{"formula": "Sr4Au2N", "sg": "I4/mmm", "case": "neutral Au-on-Sr antisite (14-fold site), 35-atom cell", "xc": "r2SCAN", "DOS within ~0.4 eV of EF [states/eV per atom]": 0.460}
{"formula": "BaBi4O6Br2", "sg": "I4/mmm, #139", "xc": "HSE12s", "remark": "doubtful", "DOS within ~0.4 eV of EF [states/eV per atom]": 0.110}
{"formula": "Ta3ReSe8", "sg": "Imm2, #44", "case": "neutral Re on the Ta site (site 2 of 2), 24 atoms per supercell", "xc": "optPBE-vdW", "remark": "doubtful: the average over energy may be far from the value at the Fermi level itself, and can even change the other way", "DOS within ~0.4 eV of EF [states/eV per atom]": 0.184}
{"formula": "NbRu2Al", "sg": "P4/mmm", "case": "(110) surface, 6.5 Å film", "xc": "r2SCAN", "mean NN distance [Å]": 2.598, "slab thickness between the outermost nuclei [Å]": 4.501, "shortest interatomic distance d_min [Å]": 2.517}
{"formula": "Pd8NiPt3", "sg": "P1, #1", "xc": "HSE06", "computed band gap [eV]": 0.00}
{"formula": "KNaMoO2F4(100)", "sg": "P4/nmm, #129", "case": "d_slab = 12.0 Å", "xc": "r2SCAN", "remark": "doubtful: the cells may differ in a second way, such as a distortion that only some of them made, so their differences needn't come from the stated change", "IP [eV]": 7.40}
{"formula": "MnAl", "sg": "Pm-3m, #221", "case": "Hg replacing Al, 1 of 16 replaced", "xc": "WC", "DOS within ~0.4 eV of EF [states/eV per atom]": 0.965, "spin polarization P close to the Fermi level [%]": -67.03, "net μ_spin per cell [Bohr magnetons]": 30.93, "max. atomic spin moment ms [Bohr magnetons]": 1.971}
{"formula": "CaAuAl4Ge2", "sg": "R-3m, #166", "case": "neutral Ge on the Au site, 32-atom simulation cell, with respect to the elemental phases", "xc": "r2SCAN+SOC", "E_f [eV]": 2.02}